1. gas-phase reaction Si(CH3)3(NHSi(CH3)3) + cyclo[NHSiH2NHSiH2] → Si(CH3)3(cyclo[NSiH2NHSiH2]) + Si(CH3)3(NH2), second reactant: a molecular model of a silazane ring of two Si; surface modeled: silicon nitride: PW6B95-D3(BJ)//ωB97X-D3(BJ) (remark: not checked against measurements; a structure keeps a stray imaginary mode) activation enthalpy at 298 K relative to the separated reactants on the singlet surface 138.2 kJ/mol
2. W(110) with one threefold-site O atom per two top-layer W atoms (2×1 periodicity), surface W atom (bonded to O and 10 W; 1.2 Å below the surface's top heavy atom; one of 8 alike): RPBE ΔSCF on r²SCAN+rVV10 geometries (remark: its lab check passed, but had no case like this) binding energy of the W 4f7/2 photoemission line (zero at the Fermi level, calibrated using one measured line) 31.47 eV, W 4f7/2 chemical shift referenced to the substrate's own W 4f7/2 line 0.08 eV